Formula & Space group & Case & Functional & Valence band maximum below the vacuum level [eV] \\
\hline
cubic NaCrF6 & Fm-3m & (001) slab, 4.1 Å thick & DFT-PBEsol & 7.09 \\
orthorhombic BeHgS2 & Pmn2_1 & (010) slab, 7.6 Å thick & TM & 5.44 \\
CaO3 & - & slab cut parallel to the (010) plane, ≈9 Å thick, O → Se substitution at the outermost O sites & DFT (LDA) & 6.11 \\
monoclinic ordered HfS1.5Se0.5 & P2_1/m & ultrathin sheet, 3-layer stack & r2SCAN+D3(BJ) & 6.33 \\